Calculated properties

Within r2SCAN+rVV10, a surface W atom (bonded to 10 W, and to O of the adsorbate; 0.1 Å above the adsorbate-free surface's top heavy atom; one of 3 alike) beside intact adsorbed acetic acid on bare W(110) (coverage 0.88 per nm²) (remark: at best metastable, as a reacted form is lower) is found to have a shortest bond length W-W of 2.68 Å, a longest bond length W-W of 3.20 Å and a bond length W-O (to the adsorbate) of 2.21 Å.